Computed values

## amorphous indium zinc oxide with an atomic In:Zn ratio of 1:3, Zn atom (with a share of the trapped electrons; neighbours O at 1.93, 1.95 and 2.08 Å; nearest metal Zn at 2.44 Å; 1.69 Å from the defect) at an O vacancy with one H 3.7 Å away (charge -1; as H on metal; the missing O was bonded to 4 Zn; the metals nearest to the vacant site are Zn at 1.3 Å, Zn at 1.7 Å, Zn at 1.7 Å, Zn at 2.8 Å and In at 3.3 Å)
HSE06 on r2SCAN geometries results
remark: such values missed their lab check; a learned potential made the glass; it may ionize in a larger cell; metals trap two of the electrons, and in HSE06 such forms are almost never as stable as charge +1; includes a lasting rearrangement of the glass; the sign means little, as η is near 1
C_Q(⁶⁷Zn): 25.6 MHz
η_Q: 0.92

## β-Ga2O3 [C2/m], vanadium (V, which isn't a vacancy) on Ga's site, charge +1, spin 1/2, on the Ga site with 6 O at a mean 2.00 Å, about Cs symmetry, nucleus: Ga with 4 O at 1.83 to 1.88 Å, 3.47 Å from the atom with the most spin, mean of 2 alike
PBEsol on HSE06 geometries results
remark: the isotropic part lacks core polarization
A_iso(⁶⁹Ga): 7.73 MHz
dipolar hyperfine coupling T(⁶⁹Ga) (A∥ = A_iso + 2T): 0.65 MHz

## amorphous indium gallium oxide with an atomic In:Ga ratio of 2:1, In atom (bonded to 7 O at 2.08 to 2.38 Å), quenched structure 8, no defects
r2SCAN with semicore states results
remark: such values missed their lab check, which had only other elements; a learned potential made the glass
¹¹⁵In quadrupolar coupling constant C_Q: -254 MHz

## reaction Cu(hfac)(cod)(g) + Al(CH3CH(CH2)CH3)3(g) → CuAl(s) + cod(g) + 1/3 CH3C(CH2)CH3(g) + 14/3 CH2CCH2(g) + 5/3 CO(g) + 1/3 H2O(g) + 6 HF(g), cod: 1,5-cyclooctadiene, hfac: hexafluoroacetylacetonate
rev-vdW-DF2 results
remark: this method missed its lab check, putting depositions too far uphill
reaction energy without zero-point or thermal corrections: 9.63 eV
ΔG_rxn (200 °C, each gas at 1 bar): -0.43 eV
ΔG_rxn (300 °C, each gas at 1 bar): -2.31 eV
ΔG_rxn (400 °C, each gas at 1 bar): -4.19 eV

## amorphous indium gallium zinc oxide with an atomic ratio of In:Ga:Zn = 3:2:1, 18 O atoms (those within 4 Å of the defect) at an O vacancy with one H 3.5 Å away (charge -1; as H on metal; the missing O was bonded to 1 Ga and 3 Zn; the metals nearest to the vacant site are Zn at 1.5 Å, Ga at 1.7 Å, Zn at 2.0 Å, In at 3.3 Å and Ga at 3.5 Å)
r²SCAN results
remark: not checked against measurements; a learned potential made the glass; metals trap two of the electrons, and in HSE06 such forms are almost never as stable as charge +1; without the cell's charged background, about 0.2 eV higher per unit of positive charge
initial-state contribution to the mean oxygen 1s binding-energy shift from the same atoms in the absence of the defect: 0.01 eV

## cubic trinickel silicide [Pm-3m], interstitial ruthenium diffusion
r²SCAN results
remark: not checked against measurements; a lower path may be missing
in-plane migration barrier, (001) plane: 1.21 eV
upper bound on the barrier to 3D long-range migration, E_m: 1.47 eV
formation energy of the highest transition state for Ru migration, referenced to bulk Ru: 5.64 eV
direct interstitial hopping barrier (no intermediate substitutional configuration): 1.26 eV

## initially bare Nb(110), after adsorbing 3.3 S per nm², 0.92 nm² cell
r2SCAN+rVV10 results
remark: from a provisional projection
mean ICOHP of the intact Nb–Nb back bonds before modification, for surface Nb bonded to 1 S of the added atoms: -2.13 eV
bond-averaged ICOHP for intact back bonds from surface Nb with 1 added S to neighboring Nb, after modification: -1.99 eV

## β-Si3N4 [P63/m], C on Si's site, net spin 1 μB at charge +1 and 0 μB at charge 0
DD-r2SCAN results
remark: from an extrapolated curve; such values missed their lab check
relaxation energy in charge state +1, from the equilibrium geometry of charge state 0: 1.45 eV

## Pca2_1 Hf0.5Zr0.5O2 (111) slab in vacuum (6 cation layers), polar axis c, Hf and Zr in alternate planes, with 1 × (OH⁻ added on the positive face and H⁺ added on the negative face), doped with 1 Ti for Hf per 45 Å² cell, dopants in the outermost cation layer at the polarization's negative face
one-shot HSE06 on r2SCAN+rVV10 orbitals and geometries results
remark: not checked against measurements; sensitive to the arrangement of H; the k-mesh can miss a band edge
ionisation potential at the positive polar surface: 7.35 eV
VBM depth below the vacuum level of the negative polar face: 6.83 eV
depth of the conduction band minimum below the vacuum level of the positive polar face: 2.63 eV
electron affinity E_vac − E_C on the side with negative bound polarization charge: 2.11 eV
calculated band gap E_g (counting any surface states): 4.71 eV

## metal-ferroelectric-metal stack of (001)-oriented P4mm BaTiO3 and Pt(001) electrodes at zero bias, 17 cation layers with BaO termination, fcc Pt coherently strained to the film in-plane, ideal abrupt interfaces, single domain, full Sr substitution of the outermost cation plane at the top interface, polarization directed away from the bottom interface
TASK on r2SCAN+rVV10 geometries results
remark: not checked against measurements
out-of-plane electric field E_z inside the film (negative if antiparallel to P): -0.3 MV/cm

## tetragonal strontium titanium trioxide, rhenium substituting for titanium, charge +2, spin 1/2, about C1 symmetry, nucleus: O with 1 Re at 1.85 Å, 1 Ti at 2.16 Å and 2 Sr at 2.71 to 2.75 Å, 1.85 Å from the atom with the most spin
PBEsol on HSE06 geometries results
remark: some of the distortion may be the host's own
¹⁷O hyperfine coupling (A_xx + A_yy + A_zz)/3: 0.75 MHz
¹⁷O dipolar hyperfine coupling T (A∥ = a_iso + 2T): -1.13 MHz
oxygen-17 quadrupole coupling constant (QCC): -0.66 MHz
integrated spin magnetization in the atom's Voronoi volume: -0.009 electrons

## unsupported 8-cation-layer ZrO2 (-101) slab cleaved from the monoclinic P21/c phase, 3 NH3 adsorbed on each surface per 35 Å² cell
r2SCAN+rVV10 results
remark: not checked against measurements
mean bond length in cation plane 1 from each surface, averaged over both sides: 2.162 Å
mean bond length in cation plane 2 from each surface, averaged over both sides: 2.144 Å
mean bond length in cation plane 3 from each surface, averaged over both sides: 2.144 Å
mean bond length in cation plane 4 from each surface, averaged over both sides: 2.143 Å

## gaseous ethylene glycol, O atom (bonded to H and C; O-C 1.43 Å), isolated molecule
CCSD(T) with a fixed core hole on r2SCAN+rVV10 geometries results
E_B(O 1s) − E_B(O 1s of O bonded to 2 H in gas-phase H2O): -0.63 eV

## formation of ScBr2 and CH3Br from ScBr3 and CH3 via gas-phase abstraction
transition-state theory with Eckart tunneling on r2SCAN-D4//ωB97X-D3(BJ) results
remark: not checked against measurements; in ωB97M-V at 300 °C it's limited by the products' separation, so only an upper bound
base-10 logarithm of the limiting high-pressure rate constant k_∞ in cm³ molecule⁻¹ s⁻¹ at 100 °C: -33.6
base-10 logarithm of the limiting high-pressure rate constant k_∞ in cm³ molecule⁻¹ s⁻¹ at 200 °C: -28.5
base-10 logarithm of the limiting high-pressure rate constant k_∞ in cm³ molecule⁻¹ s⁻¹ at 300 °C: -25.1
base-10 logarithm of the limiting high-pressure rate constant k_∞ in cm³ molecule⁻¹ s⁻¹ at 400 °C: -22.8

## zinc blende boron nitride, carbon-vacancy pair (C_N–V_N), charge -1, spin 1/2, about Cs symmetry, nucleus: B with 2 N at 1.53 to 1.54 Å and 1 C at 1.56 Å, 2.53 Å from the atom with the most spin
DD-PBE0 on HSE06 geometries results
isotropic ¹¹B hyperfine coupling constant: 72.5 MHz
b(¹¹B) (A∥ = a + 2b): 8.03 MHz
e²qQ/h for ¹¹B: 2.43 MHz
integrated spin magnetization in the atom's Voronoi volume: 0.127 electrons

## diamond(111), with one H on each top C atom, after replacing 4.6 H per nm² by F, A = 0.88 nm² per surface cell
RPBE//r2SCAN+rVV10 results
remark: r2SCAN+rVV10 missed its lab check on level shifts
vacuum level shift relative to the unmodified surface, referenced to the electrostatic potential deep in the slab: 1.26 eV

## 4H-carborundum, pair made of magnesium substituting for silicon and vanadium substituting for silicon, 4H polytype, charge -1, on the Si site with 4 C at 1.88 to 1.89 Å and the Si site with 4 C at 1.89 to 1.90 Å, atom: V with 4 C at 1.82 to 1.96 Å, part of the defect
r2SCAN ΔSCF results
remark: such values missed their lab check, which had only other elements; less sure, as charge may have moved towards the hole
V 2p core-level binding-energy shift relative to vanadium (V) on the Si site at charge +1: -1.12 eV
V 2p core-level shift, final-state (screening) term, relative to vanadium (V) on the Si sublattice in the +1 charge state: 0.05 eV

## amorphous indium gallium zinc oxide with an atomic ratio of In:Ga:Zn = 10:1:1, O atom (bonded to 2 In and 1 Ga; 3.47 Å from the defect) at interstitial H (charge -1; as H on metal; nearest metals In at 1.8 Å, Zn at 2.7 Å, In at 2.9 Å, In at 3.3 Å and Ga at 3.3 Å)
r²SCAN results
remark: such values missed their lab check; a learned potential made the glass; the structure isn't a minimum in HSE06; usually not the lowest form at this charge
¹⁷O quadrupolar coupling constant C_Q: -4.94 MHz
η_Q: 0.69

## short-circuited RuAl(110)/Hf0.5Zr0.5O2(001)/RuAl(110) capacitor with a ferroelectric Pca2_1 film, film 8 cation planes thick, ordered alloy, RuAl (CsCl type) coherently strained to the film, abrupt single-domain model, polarization relative to cubic fluorite, top interface with 1/2 H added per outermost cation, polarized away from the top interface
LDA on r2SCAN+rVV10 geometries results
remark: the same calculation in HSE06 missed its lab check
Schottky barrier for electrons Φ_Bn (P away from the contact): 1.21 eV
φ_Bn at the interface where P points from the film into the electrode: 1.41 eV
hole SBH at the interface on the tail side of the polarization vector: 2.78 eV
p-type SBH (polarization into the interface): 2.59 eV

## a-SiO2 slab carrying 1.4 free OH per nm² of surface, etch step (*O)2Si(OH)2 + H2O(g) → (*O)Si(OH)3 + *OH (H2O breaking the Si-O back bond; once the site has reacted with 1 H2O), Si site, reactant r(Si-O) = 1.61, 1.63, 1.63, 1.64 Å, rupture of the 1.61 Å bond, A_cell = 1.45 nm²
transition-state theory on HSE06-D3(BJ)//r2SCAN+rVV10 with a ωB97M-V cluster correction results
remark: r2SCAN+rVV10 missed its lab check on barriers; one patch of a glass that a learned potential made; one site of one small amorphous model; the surface is metastable, as it has a lower form
log10 of the forward rate per vacant site (s⁻¹) from the gas at a reactant partial pressure of 1 Torr and 250 °C: -8.1
log10 of the forward rate per vacant site (s⁻¹) from the gas at a reactant partial pressure of 1 Torr and 600 °C: -4.2
common logarithm of the rate coefficient in s⁻¹ for crossing the barrier from the adsorbed state at 25 °C: -15.2
common logarithm of the rate coefficient in s⁻¹ for crossing the barrier from the adsorbed state at 250 °C: -3.6
common logarithm of the rate coefficient in s⁻¹ for crossing the barrier from the adsorbed state at 600 °C: 2.5

## an extra Ar atom in amorphous TaN, in one cell, at the most stable site, with nearby atoms N 2.69, N 2.74, N 2.74, N 2.75, N 2.78, N 2.80, Ta 2.93, Ta 2.94, Ta 2.98, N 3.09, Ta 3.09, Ta 3.10, Ta 3.13, Ta 3.35, Ta 3.36, Ta 3.42 Å away, without zero-point energy
RPBE on rescaled r2SCAN geometries results
remark: not checked against measurements; a most stable site has a host atom moved to another place, and a lower one may have been missed; a learned potential made the glass
solution energy at the most stable site per atom, from Ar gas: 4.39 eV

## O_i defect in amorphous In-Ga-Zn oxide, cation ratio In:Ga:Zn = 2:1:3, at a site where it rests at charge 0 as a peroxide ion, with O bonded to Zn at 1.98 Å, Zn at 2.06 Å, Zn at 2.07 Å, and O bonded to Zn at 1.92 Å, In at 2.20 Å
r²SCAN results
remark: a learned potential made the glass; not checked against measurements, and a related check on crystals missed; a single hole may be bound too weakly; one site in one model
effective correlation energy U: -0.27 eV

## amorphous indium zinc oxide with an atomic In:Zn ratio of 2:1, O atom (neighbours Zn at 1.97 Å (which has 4 O), In at 2.09 Å (3 O), In at 2.31 Å (6 O), In at 2.40 Å (5 O); 3.37 Å from the defect) at an O vacancy with one H 2.7 Å away (charge 0; as H on metal; the missing O was bonded to 3 In; the metals nearest to the vacant site are In at 1.7 Å, Zn at 2.4 Å, In at 2.5 Å, Zn at 2.5 Å and Zn at 3.2 Å)
HSE06 on r2SCAN geometries results
remark: a learned potential made the glass; the structure isn't a minimum in HSE06; it may ionize in a larger cell; this form is never the stable one in HSE06
N_s↑ − N_s↓ in the atom's PAW sphere: 0.003 electrons
p-projected spin density integrated over the atomic PAW sphere: 0.064 electrons

## first transition state in the aqueous cleavage of the Si-O bond of Si(OH)3-OH by HF2⁻, 2 further explicit waters, etchant at 1 mol/L, associative path; at this point: Si-F forms
B3LYP-D4/C-PCM results
Si–O distance to the leaving group: 1.650 Å
magnitude of the imaginary wavenumber: 150 1/cm
length of the forming Si–F bond: 2.160 Å
angle between the forming bond and the leaving-group bond: 82 degrees

## wurtzite aluminium nitride [P6_3mc], molybdenum substituting for aluminum, total magnetic moment 2 μB for q = +1 and 1 μB for q = 0
r²SCAN results
remark: the spin is unsure; this method missed its lab check
E(+1/0) - E_VBM: 3.32 eV
E_CBM - E(+1/0): 1.59 eV

## amorphous In-Ga-Zn oxide (In:Ga:Zn = 2:1:2), O atom (bonded to 2 Ga and 1 Zn; 3.88 Å from the defect) at an O vacancy (charge +2; the missing O was bonded to 2 In and 1 Zn; nearest metals In at 1.7 Å, In at 2.4 Å, Zn at 2.8 Å, Ga at 3.1 Å and Zn at 3.5 Å)
r²SCAN results
remark: not checked against measurements; a learned potential made the glass; without the cell's charged background, about 0.2 eV higher per unit of positive charge; with the core hole its sign may differ
O 1s binding energy shift in the initial-state approximation, relative to the O mean in the pristine film: 0.40 eV
O 1s binding energy shift without final-state effects, relative to the same atom in the absence of the defect: 0.23 eV

## amorphous indium gallium zinc oxide with an atomic ratio of In:Ga:Zn = 1:3:6, O atom (bonded to 2 In and 2 Zn; 2.52 Å from the defect) at an O vacancy holding two H (charge 0; as two H on metals; the missing O was bonded to 1 Ga and 3 Zn; nearest metals Ga at 1.6 Å, Zn at 2.1 Å, Zn at 2.2 Å, Zn at 2.7 Å and Zn at 3.4 Å)
LAK on r2SCAN geometries results
remark: such values missed their lab check; a learned potential made the glass
¹⁷O quadrupolar coupling constant C_Q: -1.72 MHz

## hexagonal cobalt metal [P6_3/mmc], one-dimensional strain normal to (11-20), laterally clamped
GGA-PBEsol results
remark: past the first instability in PBEsol
true stress σ at a tensile strain of 30%: 32.5 GPa
true stress σ at a tensile strain of 33%: 32.6 GPa
true stress σ at a tensile strain of 36%: 32.9 GPa
true stress σ at a tensile strain of 39%: 33.1 GPa
true stress σ at a tensile strain of 42%: 33.6 GPa
true stress σ at a tensile strain of 45%: 34.2 GPa

## reaction Cu(dmap)2* → Cu(dmap)* + dmap* on Al-terminated θ-CuAl2(001) precovered with 2.7 C2H5 per nm², 1.83 nm² cell, dmap: 1-dimethylamino-2-propoxide
optB88-vdW//rev-vdW-DF2 results
remark: the same calculation in rev-vdW-DF2 missed its lab check on clean surfaces' barriers; the saddle has no imaginary mode on a rigid slab; the surface itself rearranges; the clean surface's value is doubtful
transition-state destabilization relative to the clean surface, both energies referenced to the gas (positive = less stable): -0.21 eV

## Ir(111), with a quarter layer of O in fcc hollows (2×2), N atom (in C2H7NSi; bonded to 2 C and Si, and to Ir of the surface) of reacted SiH3(NMe2) (split into C2H7NSi (on Ir and O), H (on Ir) and OH (with O from the slab, with no bond to the surface)), coverage 0.98 per nm²
r2SCAN on r2SCAN+rVV10 geometries results
remark: other products may be lower
Q_Bader of N (ground state): -1.37 e
final-state partial charge on N from Bader analysis, including the charge of the core hole: -1.27 e
number of electrons gained by the adsorbate on core-hole formation from Bader analysis, which overestimates the charge transfer: 0.63

## α-aluminum(III) oxide, calcium-vacancy pair (Ca_Al–V_Al), charge -3, spin 1/2, about C1 symmetry, nucleus: Al with 6 O at 1.83 to 1.97 Å, part of the defect, 3.7 Å from the atom with the most spin
DD-PBE0 on HSE06 geometries results
remark: the isotropic part lacks core polarization
a_iso(²⁷Al): -0.06 MHz
axial part b of the aluminum-27 hyperfine interaction (A∥ = A_iso + 2b): 0.34 MHz

## Re atom dissolved interstitially in amorphous TaB2, relaxation started from the biggest holes in the network, averaged over sites
r²SCAN results
remark: a learned potential made the glass
Bader charge of Re at the transition state of the easiest hop: -0.11 e
volume enclosed by the zero-flux surfaces around Re at the lowest-barrier hop's saddle point: 15.4 Å3
atomic magnetic moment of Re at the saddle of the minimum-barrier hop: 0 μB
Re nearest-neighbor distance in the transition state of the easiest hop: 2.07 Å